Simulation summary

amorphous Ga-Zn mixed oxide with a molar Ga-to-Zn ratio of 1:5, O atom (bonded to 4 Zn at 1.92 to 2.07 Å), defect-free, melt-quenched sample 6 / HSE06 on r2SCAN geometries (remark: such values missed their lab check; a learned potential made the glass) / ¹⁷O quadrupole coupling constant (C_Q): 2.92 MHz
amorphous In-Zn mixed oxide with a molar In-to-Zn ratio of 2:1, O atom (bonded to 4 In; 3.50 Å from the defect) at an O vacancy holding one H (charge -1; as H on metal; the missing O was bonded to 2 In and 1 Zn; nearest metals In at 1.4 Å, In at 2.0 Å, Zn at 3.1 Å, Zn at 3.2 Å and In at 3.7 Å) / HSE06 on r2SCAN geometries (remark: such values missed their lab check; a learned potential made the glass; metals trap two of the electrons, and in HSE06 such forms are almost never as stable as charge +1; includes a lasting rearrangement of the glass) / ¹⁷O quadrupole coupling constant (C_Q): 1.03 MHz
amorphous oxide with a metal composition of In:Ga:Zn = 3:2:1, O atom (bonded to 3 In and 1 Ga; 3.15 Å from the defect) at an O vacancy (charge +2; the missing O was bonded to 4 In; nearest metals In at 2.2 Å, In at 2.4 Å, In at 2.5 Å, In at 2.5 Å and In at 3.0 Å) / HSE06 on r2SCAN geometries (remark: such values missed their lab check; a learned potential made the glass) / ¹⁷O quadrupole coupling constant (C_Q): -2.12 MHz
amorphous In-Ga mixed oxide with a molar In-to-Ga ratio of 1:2, O atom (bonded to 1 In and 2 Ga; to 1 In and 3 Ga without the defect; 2.82 Å from the defect) at interstitial H (charge -1; as a hydroxyl; nearest metals Ga at 2.4 Å, Ga at 2.5 Å, Ga at 2.8 Å, In at 2.9 Å and In at 3.2 Å) / r²SCAN (remark: such values missed their lab check; a learned potential made the glass; metals trap two of the electrons, and in HSE06 such forms are almost never as stable as charge +1; includes a lasting rearrangement of the glass) / ¹⁷O quadrupole coupling constant (C_Q): 4.09 MHz / quadrupole asymmetry parameter η: 0.79
amorphous oxide with a metal composition of In:Ga:Zn = 1:4:1, O atom (bonded to 2 Ga and 1 Zn; 3.79 Å from the defect) at an O vacancy (charge +2; the missing O was bonded to 1 In, 1 Ga and 1 Zn; nearest metals Ga at 2.4 Å, Zn at 2.6 Å, In at 2.6 Å, Ga at 2.8 Å and Ga at 2.9 Å) / r²SCAN (remark: such values missed their lab check; a learned potential made the glass) / ¹⁷O quadrupole coupling constant (C_Q): 6.14 MHz / quadrupole asymmetry parameter η: 0.39
amorphous In-Zn oxide (In:Zn = 1:2), O atom (bonded to 2 In and 1 Zn; 3.64 Å from the defect) at an O vacancy holding one H (charge +1; as H on metal; the missing O was bonded to 1 In and 3 Zn; nearest metals Zn at 1.9 Å, Zn at 2.0 Å, In at 2.3 Å, Zn at 2.6 Å and Zn at 3.4 Å) / r²SCAN (remark: such values missed their lab check; a learned potential made the glass) / ¹⁷O quadrupole coupling constant (C_Q): 4.46 MHz / quadrupole asymmetry parameter η: 0.36
amorphous In-Zn mixed oxide with a molar In-to-Zn ratio of 1:5, O atom (bonded to 2 In and 2 Zn; 2.68 Å from the defect) at an O vacancy holding two H (charge 0; as two H on metals; the missing O was bonded to 2 In and 2 Zn; nearest metals Zn at 1.9 Å, In at 2.2 Å, In at 2.5 Å, Zn at 2.7 Å and Zn at 3.6 Å) / r²SCAN (remark: such values missed their lab check; a learned potential made the glass) / ¹⁷O quadrupole coupling constant (C_Q): 3.30 MHz / quadrupole asymmetry parameter η: 0.15
amorphous In-Ga oxide (In:Ga = 1:5), O atom (bonded to 1 In and 2 Ga at 1.84 to 2.19 Å), defect-free, quenched sample 4 / HSE06 on r2SCAN geometries (remark: such values missed their lab check; a learned potential made the glass) / ¹⁷O quadrupole coupling constant (C_Q): 6.58 MHz
underdense amorphous InGaZnO4 of density 5.24 g/cm³, O atom (bonded to 2 In and 1 Ga; to 3 In and 1 Ga without the defect; 2.87 Å from the defect) at an O vacancy with one H 3.9 Å away (charge -1; as H on metal; the missing O was bonded to 2 In and 1 Ga; the metals nearest to the vacant site are In at 1.6 Å, In at 2.0 Å, In at 2.9 Å, In at 3.5 Å and Ga at 3.5 Å) / LAK on r2SCAN geometries (remark: such values missed their lab check; a learned potential made the glass; metals trap two of the electrons, and in HSE06 such forms are almost never as stable as charge +1) / ¹⁷O quadrupole coupling constant (C_Q): 4.08 MHz
amorphous In-Ga mixed oxide with a molar In-to-Ga ratio of 2:1, O atom (bonded to 3 In and 1 Ga at 1.84 to 2.26 Å), defect-free, melt-quenched sample 3 / HSE06 on r2SCAN geometries (remark: such values missed their lab check; a learned potential made the glass) / ¹⁷O quadrupole coupling constant (C_Q): 2.46 MHz
amorphous In-Zn mixed oxide with a molar In-to-Zn ratio of 1:3, O atom (bonded to 1 In and 3 Zn; 3.09 Å from the defect) at an O vacancy (charge 0; the missing O was bonded to 4 Zn; nearest metals Zn at 1.6 Å, Zn at 1.8 Å, Zn at 1.9 Å, Zn at 2.1 Å and Zn at 3.5 Å) / LAK on r2SCAN geometries (remark: such values missed their lab check; a learned potential made the glass) / ¹⁷O quadrupole coupling constant (C_Q): 2.14 MHz
amorphous oxide with a metal composition of In:Ga:Zn = 2:3:1, O atom (bonded to 3 Ga; 3.51 Å from the defect) at interstitial H (charge +1; as a hydroxyl; nearest metals Ga at 2.3 Å, In at 2.6 Å, In at 2.7 Å, In at 2.9 Å and In at 2.9 Å) / HSE06 on r2SCAN geometries (remark: such values missed their lab check; a learned potential made the glass) / ¹⁷O quadrupole coupling constant (C_Q): 6.14 MHz
amorphous In-Ga-Zn oxide (In:Ga:Zn = 4:2:3), O atom (bonded to 1 In and 3 Zn; 2.98 Å from the defect) at interstitial H (charge -1; as H on metal; nearest metals Zn at 1.6 Å, In at 2.0 Å, Zn at 2.7 Å, Zn at 2.8 Å and Zn at 3.1 Å) / LAK on r2SCAN geometries (remark: such values missed their lab check; a learned potential made the glass; usually not the lowest form at this charge; includes a lasting rearrangement of the glass) / ¹⁷O quadrupole coupling constant (C_Q): -2.12 MHz
amorphous oxide with a metal composition of In:Ga:Zn = 1:3:2, O atom (bonded to 2 Ga and 1 Zn; to 2 Ga and 2 Zn without the defect; 2.10 Å from the defect) at an O vacancy (charge 0; the missing O was bonded to 2 Ga and 2 Zn; nearest metals Zn at 1.5 Å, Ga at 1.5 Å, Zn at 2.3 Å, Ga at 2.3 Å and Ga at 3.5 Å) / r²SCAN (remark: such values missed their lab check; a learned potential made the glass) / ¹⁷O quadrupole coupling constant (C_Q): 5.57 MHz / quadrupole asymmetry parameter η: 0.41
amorphous In-Ga oxide (In:Ga = 1:1), O atom (bonded to 2 In and 1 Ga; 1.54 Å from the defect) at interstitial H (charge -1; as a hydroxyl; nearest metals Ga at 2.4 Å, Ga at 2.6 Å, Ga at 2.6 Å, In at 2.7 Å and In at 3.4 Å) / LAK on r2SCAN geometries (remark: such values missed their lab check; a learned potential made the glass; metals trap two of the electrons, and in HSE06 such forms are almost never as stable as charge +1) / ¹⁷O quadrupole coupling constant (C_Q): 3.15 MHz
amorphous In-Zn oxide (In:Zn = 1:1), O atom (bonded to 1 In and 3 Zn at 1.92 to 2.27 Å), defect-free, quenched sample 6 / r²SCAN (remark: such values missed their lab check; a learned potential made the glass) / ¹⁷O quadrupole coupling constant (C_Q): -3.02 MHz / quadrupole asymmetry parameter η: 0.56